Calculated properties

Formula; Case; Functional; Remark; Result
rutile germanium dioxide; Os_Ge, charge +1, spin 3/2, about D2h symmetry, nucleus: O with 3 Ge at 1.88 to 1.90 Å, 3.92 Å from the atom with the most spin, mean of 8 alike; PBEsol on HSE06 geometries; "the ground state is unsure; not a gapped ground state in this method"; "¹⁷O hyperfine coupling (A_xx + A_yy + A_zz)/3 -0.88 MHz; electron–nuclear dipolar coupling constant T for ¹⁷O (A∥ = A_iso + 2T) -0.41 MHz; C_Q(¹⁷O) 7.77 MHz; net spin within the atom's Voronoi cell 0.005 electrons"
aminated m-HfO₂(001) (bridging NH₂: 3.8 nm⁻², bridging OH: 3.8 nm⁻²); "band of the bend of NH bonded to two Hf and Si (the higher in wavenumber of 2 such; one mode per cell) at the reacting site after the step N-H* + SiMe3(NMe2) → N-SiMe3* + HNMe2, cell area 1.1 nm²"; DFT (PBEsol); "such values missed their lab check in r2SCAN+rVV10; the product may have lower forms"; harmonic frequency 1080 cm^-1